Simulation summary

Compound	Theory	Ta spin magnetic moment m_s [Bohr magnetons]	Mn spin magnetic moment m_s [Bohr magnetons]
C14 TaMn₂	vdW-DF-cx	0.01	0.74